[RPBE//r2SCAN+rVV10] bare ruthenium(0001), reaction PhNMe2 → C8H10N* + H* (by C-H scission; PhNMe2 = N,N-dimethylaniline), 1.01 nm² periodic slab model (remark: not checked against measurements): reaction energy (from the separated reactants to the adsorbed products) = -0.56 eV
[optB88-vdW//r2SCAN+rVV10] bare molybdenum(110), reaction RuCpEt(CO)2 → Ru(C5H5)Et(CO)* + CO* (RuCpEt(CO)2 = dicarbonyl(cyclopentadienyl)(ethyl)ruthenium), 1.12 nm² periodic slab model (remark: not checked against measurements): reaction energy (from the separated reactants to the adsorbed products) = -3.99 eV
[rev-vdW-DF2//r2SCAN+rVV10] a-SiO2 (4.1 Si-CH3/nm²), etch step (*O)2Si(CH3)2 + HF(g) → (*O)SiF(CH3)2 + *OH (HF breaking the Si-O back bond), Si center, neighbors before reaction O (1.64 Å), O (1.65 Å), C (1.84 Å) and C (1.85 Å), scission of the 1.65 Å bond, 1.45 nm² cell (remark: not checked against measurements; may include the release of crowding strain; one patch of a glass that a learned potential made; one site of one small amorphous model): reaction energy (from the separated reactants to the product) = -0.31 eV
[optB88-vdW//r2SCAN+rVV10] clean (001) surface of C54-type TiSi2, reaction Hf(NMe2)4 → Hf(NMe2)3* + NMe2* (Hf(NMe2)4 = tetrakis(dimethylamido)hafnium) at a full inhibitor layer of trimethoxy(propyl)silane (bound by Si(nPr)(OMe)3 → SiC5H13O2* + CH3O*; 1.3 per nm²), 1.57 nm² periodic slab model (remark: not checked against measurements; the slab has a lower form): reaction energy (from the separated reactants to the adsorbed products) = -0.44 eV
[RPBE//rev-vdW-DF2] CH4* → CH3* + H* on Al/Ni-terminated NiAl(110) (remark: not checked against measurements): reaction energy (each species adsorbed separately) = 1.03 eV
[optB88-vdW//rev-vdW-DF2] reaction Ta(HN(CH3)2)(N(CH3)2)2(NH2)* → Ta(N(CH3)2)2(NH2)* + HN(CH3)2* on N-terminated ε-TaN(10-11) (remark: this method puts whole depositions too far uphill): reaction energy (each species adsorbed separately) = -1.06 eV